Simulation summary

Task: estimate the rSCAN result for orthorhombic B5N3Sb2 (#44) (remark: doubtful).
Answer: refractive index at 589 nm 1.333

Q: What does r2SCAN give for tetragonal ruthenium monoaluminide (#123) (remark: doubtful: two programs disagree under PBEsol)?
A: The refractive index at 589 nm is 0.987 and the refractive index at 193 nm is 2.236.

Task: estimate the PBEsol result for cubic VCu2Al (#225) (remark: doubtful: two programs disagree under PBEsol).
Answer: refractive index at 589 nm 2.854 and 589 nm extinction coefficient 2.137

Task: estimate the r2SCAN+rVV10 result for orthorhombic SnZnSe2 (#59).
Answer: refractive index at 589 nm 4.030, refractive index at 193 nm 1.813 and 193 nm extinction coefficient 1.834